First-principles data

Q: What does r2SCAN give for MgAuGa (F-43m)?
A: The calculated density is 8.13 g/cm³, the E_compound − E_competing phases is 21 meV per atom, the cohesive energy per atom is 3.08 eV per atom and the density of states at the Fermi level is 0.37 per eV per atom.

Q: What does r2SCAN give for LiBiTi2O6 (R3)?
A: The calculated density is 5.91 g/cm³, the E_compound − E_competing phases is 59 meV per atom and the cohesive energy per atom is 5.67 eV per atom.

Task: estimate the r2SCAN+rVV10 result for NaCuCO3 (Pnma).
Answer: volume per atom 11.3 A^3/atom

Q: What does r2SCAN+rVV10 give for Re3Se4Cl (P-1)?
A: The maximum eigenvalue of the hole effective-mass tensor is 1.92 m0, the VB1–VB2 splitting at the VBM is 0.14 eV, the smallest splitting between the lowest and next conduction bands near the conduction band minimum is 0.35 eV, the minimum VB1–VB2 splitting over states near the VBM is 0.03 eV and the electron effective mass averaged in the layer plane is 1.35 m0.